{"compound": "Si0.5Ge0.5(100)-(2×1), with one H on each dimer atom, then modified (H replaced by Cl: 6.5 per nm²)", "system": "recoil ejection of SiCl from the surface, kick along the outward normal to the group SiCl as a whole, which has 3 Si-Ge bonds to the surface and whose Si lies 2.03 Å below the highest atom, 1.22 nm² cell at 0 K, one trajectory after a recoil of 7.543 eV", "method": "r²SCAN molecular dynamics", "rise of the SiCl (at 12.48 fs) [Å]": 0.58, "rise of the SiCl (at 24.47 fs) [Å]": 1.07, "rise of the SiCl (at 38.27 fs) [Å]": 1.52, "rise of the SiCl (at 59.07 fs) [Å]": 2.08, "rise of the SiCl (at 79.01 fs) [Å]": 2.55, "rise of the SiCl (at 101.24 fs) [Å]": 3.01}